triclinic Hf7SnO16 (P1)
functional: r2SCAN for the defects, against the other code's G0W0 band edges
p-type limit of E_F − E_V(G0W0): 1.47 eV
n-type Fermi-level limit below the G₀W₀ conduction band edge: 0.96 eV

cubic perovskite SrGeO3
functional: r2SCAN for the defects, against the other code's G0W0 band edges
p-type limit of E_F − E_V(G0W0): 1.40 eV
n-type Fermi-level limit below the G₀W₀ conduction band edge: -1.56 eV

orthorhombic TaVO5 (Pnma)
functional: r2SCAN for the defects, against the other code's G0W0 band edges
p-type limit of E_F − E_V(G0W0): 1.69 eV
n-type Fermi-level limit below the G₀W₀ conduction band edge: -0.07 eV